amorphous In-Ga oxide (In:Ga = 3:1), O atom (bonded to 3 In and 1 Ga; 3.98 Å from the defect) at interstitial H (charge -1; as a hydroxyl; nearest metals In at 2.6 Å, In at 2.6 Å, In at 2.7 Å, Ga at 2.8 Å and Ga at 2.9 Å) | LAK on r2SCAN geometries (remark: such values missed their lab check; a learned potential made the glass; it may ionize in a larger cell; metals trap two of the electrons, and in HSE06 such forms are almost never as stable as charge +1) | ¹⁷O C_Q -2.26 MHz
amorphous In-Ga-Zn oxide (In:Ga:Zn = 10:1:1), O atom (bonded to 2 In and 1 Ga at 1.82 to 2.10 Å), defect-free, quenched sample 2 | r2SCAN (remark: such values missed their lab check; a learned potential made the glass) | ¹⁷O C_Q 5.12 MHz | η (EFG) 0.12
amorphous Ga2O3, O atom (bonded to 3 Ga; 3.63 Å from the defect) at an O vacancy (charge +2; the missing O was bonded to 3 Ga; nearest metals Ga at 2.2 Å, Ga at 2.4 Å, Ga at 2.7 Å, Ga at 3.4 Å and Ga at 3.5 Å) | r2SCAN (remark: such values missed their lab check; a learned potential made the glass) | ¹⁷O C_Q 5.28 MHz | η (EFG) 0.26
amorphous InGaZnO4 of low density (4.75 g/cm³), O atom (neighbours Ga at 1.92 Å (which has 5 O), In at 2.08 Å (4 O), In at 2.10 Å (4 O); 2.61 Å from the defect) at interstitial H (charge -1; as H on metal; nearest metals Zn at 1.6 Å, In at 2.1 Å, Zn at 2.1 Å, Ga at 3.0 Å and In at 3.2 Å) | r2SCAN (remark: such values missed their lab check; a learned potential made the glass; usually not the lowest form at this charge) | ¹⁷O C_Q 5.12 MHz | η (EFG) 0.12
amorphous In-Ga mixed oxide with a molar In-to-Ga ratio of 2:1, O atom (bonded to 1 In and 2 Ga; 2.91 Å from the defect) at interstitial H (charge -1; as a hydroxyl; nearest metals Ga at 2.4 Å, In at 2.7 Å, In at 2.8 Å, In at 2.8 Å and In at 3.2 Å) | r2SCAN (remark: such values missed their lab check; a learned potential made the glass; it may ionize in a larger cell; metals trap two of the electrons, and in HSE06 such forms are almost never as stable as charge +1) | ¹⁷O C_Q 5.29 MHz | η (EFG) 0.25
amorphous Ga-Zn oxide (Ga:Zn = 1:5), O atom (bonded to 4 Zn; 3.89 Å from the defect) at interstitial H (charge -1; as H on metal; nearest metals Ga at 1.6 Å, Zn at 2.0 Å, Zn at 2.8 Å, Zn at 2.9 Å and Zn at 3.1 Å) | r2SCAN (remark: such values missed their lab check; a learned potential made the glass; usually not the lowest form at this charge; includes a lasting rearrangement of the glass) | ¹⁷O C_Q -2.46 MHz | η (EFG) 0.84
amorphous In-Ga-Zn oxide (In:Ga:Zn = 1:1:2), O atom (bonded to 1 In, 1 Ga and 2 Zn; to 1 Ga and 3 Zn without the defect; 3.07 Å from the defect) at an O vacancy holding two H (charge 0; as two H on metals; the missing O was bonded to 2 In and 2 Zn; nearest metals Zn at 2.1 Å, Zn at 2.2 Å, In at 2.2 Å, In at 2.5 Å and Zn at 3.5 Å) | LAK on r2SCAN geometries (remark: such values missed their lab check; a learned potential made the glass) | ¹⁷O C_Q -2.46 MHz
amorphous Ga-Zn mixed oxide with a molar Ga-to-Zn ratio of 2:1, O atom (bonded to 2 Ga and 2 Zn; 2.77 Å from the defect) at an O vacancy (charge 0; the missing O was bonded to 1 Ga and 2 Zn; nearest metals Zn at 1.3 Å, Ga at 1.8 Å, Zn at 2.8 Å, Ga at 3.0 Å and Zn at 3.1 Å) | HSE06 on r2SCAN geometries (remark: such values missed their lab check; a learned potential made the glass; includes a lasting rearrangement of the glass) | ¹⁷O C_Q 3.73 MHz
amorphous 4:1:1 indium-gallium-zinc oxide, O atom (bonded to 3 In and 1 Zn; 3.85 Å from the defect) at interstitial H (charge +1; as a hydroxyl; nearest metals Ga at 2.4 Å, In at 2.6 Å, In at 2.6 Å, In at 2.9 Å and Ga at 3.2 Å) | r2SCAN (remark: such values missed their lab check; a learned potential made the glass) | ¹⁷O C_Q -4.39 MHz | η (EFG) 0.44
amorphous 2:1:1 indium-gallium-zinc oxide, O atom (bonded to 4 In; to 3 In without the defect; 2.98 Å from the defect) at an O vacancy holding two H (charge +2; as one H on metal and a hydroxyl; the missing O was bonded to 3 In; nearest metals In at 1.9 Å, In at 2.1 Å, In at 2.3 Å, In at 3.1 Å and Ga at 3.3 Å) | LAK on r2SCAN geometries (remark: such values missed their lab check; a learned potential made the glass) | ¹⁷O C_Q 3.25 MHz
amorphous 5:1:3 indium-gallium-zinc oxide, O atom (bonded to 1 In, 2 Ga and 1 Zn; 2.77 Å from the defect) at an O vacancy holding one H (charge +1; as H on metal; the missing O was bonded to 1 Ga and 2 Zn; nearest metals Ga at 1.9 Å, Zn at 2.0 Å, Zn at 2.3 Å, In at 3.0 Å and Ga at 3.4 Å) | HSE06 on r2SCAN geometries (remark: such values missed their lab check; a learned potential made the glass) | ¹⁷O C_Q 3.52 MHz
amorphous In-Ga-Zn oxide (In:Ga:Zn = 2:3:1), O atom (bonded to 2 Ga and 2 Zn at 1.90 to 2.15 Å), defect-free, quenched sample 2 | r2SCAN with semicore states (remark: such values missed their lab check; a learned potential made the glass) | ¹⁷O C_Q -2.33 MHz
amorphous In-Zn oxide (In:Zn = 1:1), O atom (bonded to 2 In and 2 Zn; 3.35 Å from the defect) at interstitial H (charge -1; as a hydroxyl; nearest metals Zn at 2.5 Å, Zn at 2.5 Å, Zn at 2.6 Å, In at 2.6 Å and In at 2.6 Å) | LAK on r2SCAN geometries (remark: such values missed their lab check; a learned potential made the glass; metals trap two of the electrons, and in HSE06 such forms are almost never as stable as charge +1) | ¹⁷O C_Q 1.55 MHz
amorphous In-Ga-Zn oxide (In:Ga:Zn = 2:2:1), O atom (bonded to 2 In, 1 Ga and 1 Zn at 1.84 to 2.35 Å), defect-free, quenched sample 4 | r2SCAN (remark: such values missed their lab check; a learned potential made the glass) | ¹⁷O C_Q -1.45 MHz | η (EFG) 0.84
In2O3 in the amorphous phase, O atom (bonded to 4 In at 2.10 to 2.21 Å) (the higher in coupling of 2 such), defect-free, quenched sample 4 | r2SCAN (remark: such values missed their lab check; a learned potential made the glass) | ¹⁷O C_Q -1.22 MHz | η (EFG) 0.65
amorphous Ga-Zn mixed oxide with a molar Ga-to-Zn ratio of 1:1, O atom (of a hydroxyl; neighbours Ga at 1.97 Å (which has 5 O), Zn at 2.04 Å (5 O); H at 0.974 Å; 0.97 Å from the defect) at interstitial H (charge -1; as a hydroxyl; nearest metals Ga at 2.4 Å, Zn at 2.4 Å, Ga at 2.7 Å, Ga at 2.8 Å and Ga at 2.8 Å) | r2SCAN (remark: such values missed their lab check; a learned potential made the glass; metals trap two of the electrons, and in HSE06 such forms are almost never as stable as charge +1; includes a lasting rearrangement of the glass) | ¹⁷O C_Q 6.61 MHz | η (EFG) 0.64